First-principles data

formula & symmetry & case & functional & remark & result \\
\hline
CsMgAuS2 & Cmme & - & GGA-PBEsol & - & electron effective mass m* 0.40 m₀ \\
KCdIrH6 & F-43m, cubic & - & HSE & - & average volume per atom 10.8 Å³/atom \\
Cu2GaAlTe4 & I-4, tetragonal & - & GGA-PBEsol & doubtful & electron effective mass m* 0.20 m₀ \\
Be4ZnCdSe6 & P1, triclinic & - & r²SCAN & - & electron effective mass m* 0.39 m₀ \\
YScGaN3 & P3m1 & +0.5% uniaxial strain along [1-100] & HSE & - & computed Eg (direct) 2.902 eV \\
GaB2P2Sb & P3m1, trigonal & - & GGA-PBEsol & - & elastic tensor component C44 73.61 GPa; Poisson's ratio (Hill) 0.201; calculated Vickers hardness (empirical relation) 12.26 GPa; isotropic aggregate VP 6.851 km s⁻¹; transverse wave speed cT in a polycrystalline solid 4.190 km s⁻¹; θD from the mean sound velocity 541.4 K \\
Sr4P2ClBr & P2/m, monoclinic & - & PET-OMAD-S+D3(BJ) (machine-learned potential) & - & softest optical mode frequency at q = 0 (negative if unstable) 66.21 cm-1 \\
PdAl2 & Fm-3m, cubic & +3.6% biaxial strain in the (001) plane & optPBE-vdW & without LO-TO splitting & highest optical phonon frequency at Γ 299 cm-1 \\
CaAl2S4 & R-3m, rhombohedral & +3% shear strain between [1-100] and [0001] & vdW-DF3-opt2 & - & softest optical mode frequency at q = 0 (negative if unstable) 53.55 cm-1 \\
MgAg2SnSe4 & P-42m, tetragonal & +3% uniaxial strain along [001] & GGA-PBEsol & - & density of states N(E) averaged over approximately EF ± 0.2 eV 0.109 states/eV per atom; energy relative to the unstrained structure 1.842 meV atom⁻¹; uniaxial stress (tension positive) 0.767 GPa \\
Hf4PtAg & P4/mmm & - & MACE-MPA-0 (machine-learned potential) & - & Voigt–Reuss–Hill shear modulus 54.01 GPa; isotropic Young's modulus in the Voigt–Reuss–Hill (VRH) scheme 143.5 GPa; elastic tensor component C11 223.3 GPa; elastic tensor component C12 92.83 GPa; elastic tensor component C13 124.0 GPa; elastic tensor component C33 146.6 GPa \\
MgCd3S4 & R3m, rhombohedral & -3% biaxial strain in the (10-10) plane & HISS & - & average volume per atom 23.7 Å³/atom \\
SrRhCoP2 & I-4m2, tetragonal & - & HSE & - & K0 102 GPa \\
YPt3P & P4mm, tetragonal & - & HSEsol & - & elastic tensor component C33 357.2 GPa; elastic tensor component C44 76.84 GPa; Poisson's ratio (Hill) 0.312; isotropic aggregate VP 4.740 km s⁻¹; transverse wave speed cT in a polycrystalline solid 2.479 km s⁻¹; θD from the mean sound velocity 322.1 K \\
Tl3SbSe3 & R3m, rhombohedral & - & GGA-PBEsol & - & enthalpy of formation -0.30 eV/atom \\
ScTiRe4 & F-43m, cubic & - & LDA & - & computed energy band gap 0.00 eV \\